Q: What does DFT-r2SCAN give for CaAg2Ge in Cm?
A: The mean interband ε2 from 800 to 2500 nm is 34.

Task: estimate the DFT-r2SCAN result for Cu8GaAl2 in C2/m.
Answer: interband ε2 (3 eV) 11 and interband ε2 (5 eV) 7.1

Task: estimate the DFT-r2SCAN result for strontium zinc oxide in Pna21, no. 33.
Answer: elastic constant (C44) 31.5 GPa, elastic constant (C55) 20.7 GPa and elastic constant (C66) 16.7 GPa

Q: What does DFT-r2SCAN give for ScMgPdCu in F-43m, no. 216?
A: The absorption of a small sphere in water (400 to 700 nm) is 33 μm²/μm³ and the absorption of a small sphere in water (700 to 1350 nm) is 3.0 μm²/μm³.